Simulation summary

Calculations on Zn_n (n = 3) on bare rutile-phase TiO2(110) (adsorbed without reacting with the surface) with r2SCAN+rVV10 (remark: this method missed its lab check; depends on the slab's thickness; the flat form isn't level) yield an energy of the heaped or upright form relative to the flat-lying form of 1.55 eV.

Calculations on Bi_6/β-Si3N4(10-10) with surface NH2 and NH densities of 4.5 and 4.5 nm⁻², respectively (adsorbed without reacting with the surface) with DFT-PBEsol (remark: the same calculation in r2SCAN+rVV10 missed its lab check) yield an energy of the heaped or upright form relative to the flat-lying form of -1.98 eV.

With r2SCAN+rVV10, we obtain for a 6-atom Fe cluster on Ag(111) (unreacted with the surface) (remark: this method missed its lab check) an energy of the heaped or upright form relative to the flat-lying form of -0.52 eV.

With r2SCAN+rVV10, we obtain for In6 cluster adsorbed on clean InP(110) (adsorbed without reacting with the surface) (remark: this method missed its lab check; the flat form isn't level) an energy of the heaped or upright form relative to the flat-lying form of 0.54 eV.

With DFT-PBEsol, we obtain for a 3-atom Mn cluster on Si(111), with one CH3 on each top Si atom (unreacted with the surface) (remark: the same calculation in r2SCAN+rVV10 missed its lab check; may include a change of the surface itself; rests on an intact structure that is metastable against reacting with the surface; the heaped form may be barely stable, or a saddle) an energy of the heaped or upright form relative to the flat-lying form of 0.12 eV.

With RPBE, we obtain for Sb5 cluster adsorbed on clean ZrN(100) (adsorbed without reacting with the surface) (remark: the same calculation in r2SCAN+rVV10 missed its lab check; the program warned about an electronic state; the flat form isn't level) an energy of the heaped or upright form relative to the flat-lying form of 0.58 eV.

Calculations on a 4-atom Fe cluster on Pt(111) (unreacted with the surface) with RPBE (remark: the same calculation in r2SCAN+rVV10 missed its lab check) yield an energy of the heaped or upright form relative to the flat-lying form of 0.63 eV.

With DFT-PBEsol, we obtain for a 4-atom Nb cluster on bare α-Al2O3(0001) (unreacted with the surface) (remark: the same calculation in r2SCAN+rVV10 missed its lab check; the flat form isn't level) an energy of the heaped or upright form relative to the flat-lying form of 0.86 eV.